crystal; space group; case; functional; remark; result
Ge2SiN4; I-42d, #122; V(Si)^0 defect, simulation box of 28 atoms; PBE; -; "net spin magnetization integrated over the cell 4.001 μB; maximum site-projected spin moment 0.482 μB"
BiSnSbTe4; -; V(Sn)^0 defect in a sheet, simulation box of 28 atoms; PBEsol; doubtful: the moment doesn't fit the electron count, so bands are partly filled on this k-mesh; "net spin magnetization integrated over the cell 0.983 μB; maximum site-projected spin moment 0.036 μB"
ordered In0.25Ga0.75S; P3m1, #156; V(Ga)^0 defect (site 2 of 3), simulation box of 32 atoms; PBE+D3(BJ); doubtful: the moment doesn't fit the electron count, so bands are partly filled on this k-mesh; "net spin magnetization integrated over the cell 0.562 μB; maximum site-projected spin moment 0.050 μB"
ordered Hf0.75Zr0.25O2; I-42m, #121; V(Hf)^0 defect (site 2 of 2), simulation box of 24 atoms; PBE; -; "net spin magnetization integrated over the cell 4 μB; maximum site-projected spin moment 0.399 μB"
InGa3Te2Se2; P3m1; Pb substituting for Ga (site 2 of 3), 1 in 12; PBE+D3(BJ); doubtful: the moment doesn't fit the electron count, so bands are partly filled on this k-mesh; "net spin magnetization integrated over the cell 0.556 μB; maximum site-projected spin moment 0.070 μB"
Sr2CaF6 (strontium calcium fluoride); P-3m1, #164; V(Sr)^0 defect, simulation box of 36 atoms; PBE; -; "net spin magnetization integrated over the cell 2 μB; maximum site-projected spin moment 0.224 μB"
Cd3ZnS4; P3m1; neutral Cd vacancy (site 1 of 3), 32-atom cell; PBEsol; doubtful: the moment doesn't fit the electron count, so bands are partly filled on this k-mesh; "net spin magnetization integrated over the cell 0.807 μB; maximum site-projected spin moment 0.106 μB"
SrMg2N2; P-3m1; neutral Sr interstitial, 30-atom cell; PBEsol; doubtful: the moment doesn't fit the electron count, so bands are partly filled on this k-mesh; "net spin magnetization integrated over the cell 0.936 μB; maximum site-projected spin moment 0.026 μB"
CaAuAs (calcium gold arsenide); P63/mmc, #194; La(Ca) defect, 12.5% La doping; mBJ; doubtful; "net spin magnetization integrated over the cell 0.000 μB; maximum site-projected spin moment 0.000 μB"
4H-GaSe; -; Si(Ga) defect (site 1 of 4), 4.17% Si doping; rev-vdW-DF2; doubtful; "net spin magnetization integrated over the cell 0.108 μB; maximum site-projected spin moment 0.008 μB"
ordered Mg0.75Zn0.25O; Pmmm, #47; V(Mg)^0 defect (site 1 of 2), simulation box of 32 atoms; PBEsol; doubtful; net spin magnetization integrated over the cell 1.922 μB
BeCo2O3; Imm2; neutral O vacancy (next to 1 Be), 30-atom cell; PBE; -; "net spin magnetization integrated over the cell 0.000 μB; maximum site-projected spin moment 2.245 μB"
ordered Ge0.5Si2.5N4; Pm, #6; V(N)^0 defect (site 6 of 8), simulation box of 28 atoms; PBE; doubtful; "net spin magnetization integrated over the cell 0.499 μB; maximum site-projected spin moment 0.073 μB"
GaSc3O6 (gallium scandium oxide); R-3, #148; Zr(Sc) defect (site 1 of 2), substituted fraction x = 1/12; PBE; doubtful; "net spin magnetization integrated over the cell 0.315 μB; maximum site-projected spin moment 0.035 μB"
TiSi5C6; P3m1, #156; N(C) defect (site 6 of 6), 16.7% N doping; r2SCAN; doubtful: the moment doesn't fit the electron count, so bands are partly filled on this k-mesh; "net spin magnetization integrated over the cell 0.620 μB; maximum site-projected spin moment 0.282 μB"
Sb2Se3; -; Sn(Sb) defect in a sheet, substituted fraction x = 1/14; PBEsol; doubtful: the moment doesn't fit the electron count, so bands are partly filled on this k-mesh; "net spin magnetization integrated over the cell 0.566 μB; maximum site-projected spin moment 0.088 μB"
B2PAs; P-4m2, #115; H(i)^0 defect, simulation box of 32 atoms; PBEsol; -; "net spin magnetization integrated over the cell 0.926 μB; maximum site-projected spin moment 0.168 μB"
GeSi2N4; Cc, #9; V(N)^0 defect (site 4 of 4), simulation box of 28 atoms; WC; -; "net spin magnetization integrated over the cell 1 μB; maximum site-projected spin moment 0.199 μB"
CoCrS2Br2; -; neutral Co vacancy in a sheet, 36-atom cell; PBEsol; doubtful; net spin magnetization integrated over the cell 13.83 μB
SnHfO4; Cmmm; neutral Hf vacancy, 24-atom cell; PBEsol; -; "net spin magnetization integrated over the cell 3.924 μB; maximum site-projected spin moment 0.595 μB"
LaYAl2O6; R32; Pb substituting for Al, 1 in 8; PBE; -; "net spin magnetization integrated over the cell 1 μB; maximum site-projected spin moment 0.272 μB"
orthorhombic Ba2SiO4; -; V(Ba)^0 defect (20-fold site), simulation box of 28 atoms; BLYP+D3; -; "net spin magnetization integrated over the cell 2 μB; maximum site-projected spin moment 0.452 μB"
Be2RbBO3F2; R32, #155; V(Be)^0 defect, simulation box of 36 atoms; PBE; -; "net spin magnetization integrated over the cell 2 μB; maximum site-projected spin moment 0.316 μB"
ordered W0.5Mo0.5O2; P-6m2, #187; Cl(O) defect (next to 3 W), 25% Cl doping; PBE; doubtful; "net spin magnetization integrated over the cell 0.112 μB; maximum site-projected spin moment 0.093 μB"